{"formula": "ZnAl2O4", "sg": "Cmcm", "xc": "r²SCAN", "hole mass (harmonic mean over directions) [m_e]": 1.454}
{"formula": "CdZnSiGeAs4", "sg": "I-4", "xc": "HSEsol", "hole mass (harmonic mean over directions) [m_e]": 0.167, "energy of mixing from CdZnSi2As4 and CdZnGe2As4 in the I-4 structure [meV/atom]": 1.906}
{"formula": "ScOBr", "sg": "Pmmn", "case": "sheet, 3 layers", "xc": "r2SCAN+D3(BJ)-ATM", "hole mass (harmonic mean over directions) [m_e]": 1.136}
{"formula": "Ag2HgBr4", "sg": "I-4", "xc": "GGA-PBEsol", "hole mass (harmonic mean over directions) [m_e]": 0.624, "shear modulus (Hill average) [GPa]": 4.09, "Young's modulus (Hill average) [GPa]": 11.06, "elastic constant C11 [GPa]": 16.09, "elastic constant C12 [GPa]": 12.61, "elastic constant C13 [GPa]": 10.41}
{"formula": "CsRbAg2S6", "sg": "C2", "xc": "TASK", "hole mass (harmonic mean over directions) [m_e]": 3.568}
{"formula": "Mg2TaN3", "sg": "C2/m", "xc": "GGA-PBEsol", "hole mass (harmonic mean over directions) [m_e]": 0.503, "shear modulus (Hill average) [GPa]": 142.8, "Young's modulus (Hill average) [GPa]": 343.9, "Poisson's ratio (Hill average)": 0.204, "longitudinal speed of sound in a polycrystal [km/s]": 7.270}
{"formula": "Li2PbMnCl6", "sg": "R-3", "xc": "GGA-PBEsol", "hole mass (harmonic mean over directions) [m_e]": 0.900, "shear modulus (Hill average) [GPa]": 13.52, "Young's modulus (Hill average) [GPa]": 35.10, "elastic constant C11 [GPa]": 46.72, "elastic constant C12 [GPa]": 16.94, "elastic constant C13 [GPa]": 20.49}
{"formula": "Cu4Cd2HfSnS8", "sg": "Amm2", "xc": "r²SCAN", "hole mass (harmonic mean over directions) [m_e]": 0.489, "energy of mixing from Cu2CdSnS4 and Cu2CdHfS4 in the I-42m structure [meV/atom]": 0.583}